## zincite (ZnO), Zn-site Mn (MnZn), charge +2, spin 3/2, about Cs symmetry, nucleus: Mn with 4 O at 1.77 to 1.82 Å, part of the defect and with the most spin
HSE06 results
remark: transition-metal guests' couplings missed their lab check; the orbital term is left out, and may be large
manganese-55 hyperfine tensor eigenvalue closest to zero: -80.3 MHz
principal value of A(⁵⁵Mn) with the second-largest magnitude: -83.1 MHz
largest-magnitude principal value of the ⁵⁵Mn hyperfine tensor: -164 MHz
core-polarization contribution to the ⁵⁵Mn isotropic hyperfine constant: -236 MHz

## β-Ga2O3, Ga-site Mn (MnGa), charge 0, spin 2, on the Ga site with 6 O at a mean 2.00 Å, about C1 symmetry, nucleus: Mn with 6 O at 1.92 to 2.21 Å, part of the defect and with the most spin
HSE06 results
remark: transition-metal guests' couplings missed their lab check; the orbital term is left out, and may be large
manganese-55 hyperfine tensor eigenvalue closest to zero: -66.1 MHz
principal value of A(⁵⁵Mn) with the second-largest magnitude: -153 MHz
largest-magnitude principal value of the ⁵⁵Mn hyperfine tensor: -174 MHz
core-polarization contribution to the ⁵⁵Mn isotropic hyperfine constant: -244 MHz

## wurtzite GaN, Ga-site Mn (MnGa), charge +2, spin 1, about C3v symmetry, nucleus: Mn with 4 N at 1.81 Å, part of the defect and with the most spin
HSE06 results
remark: transition-metal guests' couplings missed their lab check; the orbital term is left out, and may be large
manganese-55 hyperfine tensor eigenvalue closest to zero: -65.8 MHz
principal value of A(⁵⁵Mn) with the second-largest magnitude: -73.1 MHz
largest-magnitude principal value of the ⁵⁵Mn hyperfine tensor: -73.1 MHz
core-polarization contribution to the ⁵⁵Mn isotropic hyperfine constant: -279 MHz